First-principles data

crystal  space group  case  theory  surface energy γ [J/m²]
SrAu2O4  I41/a, no. 88  (121) surface plane, top layer half a layer of Au, then O  r2SCAN  1.33
GdRhSi  Pnma, no. 62  (001) surface plane, top layer Gd, then Si  r2SCAN  1.61
B-V2O5  C2/c  (001) surface, ending in O over O  r2SCAN  0.39
Mg2TaN3  Cmc21  (110) surface, ending in MgN over MgTaN  r2SCAN  2.31